Computed values

- rock-salt VH [Fm-3m]: r²SCAN mean atomic volume 7.6 Å³ per atom
- HfTi5CN5 [Cm], [100] axis strained uniaxially by +0.5%: GGA-PBE mean atomic volume 10.1 Å³ per atom